Computed values

At the LDA level, tetragonal Y2CoGa8 (P4/mmm) ((110) in-plane biaxial strain of +1.6%) shows a strain normal to the (110) plane of -0.912 %. At the PBE level, monoclinic Ba4Zn2AsPBi2 (Cm) ((001) in-plane biaxial strain of +1.5%) shows a mean electron effective mass of 0.56 electron masses. According to WC, TlGa3AlP5 (R3m) has a calculated band gap of 0.48 eV. According to PBEsol, monoclinic CrFeB8 (P2/m) (uniaxial strain ∥ [100]: +1.5%) has a density of states within about 0.2 eV of the Fermi level of 0.221 states/eV per atom, an energy relative to the unstrained cell of 2.404 meV/atom and a uniaxial stress, positive in tension of 7.057 GPa. At the PET-OMat-S (machine-learned potential) level, monoclinic HfZr2CN2 (C2/m) shows a formation energy of -1.57 eV per atom. At the r²SCAN+rVV10 level, orthorhombic Mo3WS8 (Imm2) (remark: doubtful) shows a mean electron effective mass of 0.61 electron masses. At the PBEsol level, Cu2NiSe3 (P-6m2) (remark: doubtful: the smearing may have much effect on the result) shows a largest spin moment on one atom of 0.002 μB. According to PBE, SrCaHf2O6 (P4/mmm) (remark: doubtful) has a calculated band gap of 3.70 eV. According to r2SCAN, hexagonal WC (sheared by +1.2% between the [1-100] and [11-20] axes) has a lowest optical phonon at the zone centre (negative if imaginary) of 568.6 cm⁻¹. At the PET-OMat-S (machine-learned potential) level, tetragonal Fe4CoPt5 (P4/mmm) shows an elastic constant C44 of 181.3 GPa, a Poisson's ratio (Hill average) of 0.207, a longitudinal speed of sound in a polycrystal of 4.866 km/s, a transverse speed of sound in a polycrystal of 2.958 km/s and an elastic Debye temperature of 413.6 K. According to PBEsol, tetragonal ScNbO4 (P-4m2) (at 20 GPa) has a volume of 9.5 Å³ per atom. According to HSE06@PBE, trigonal B3As2Sb (P3m1) (uniaxial strain ∥ [0001]: -2.4%) has a calculated band gap of 1.35 eV.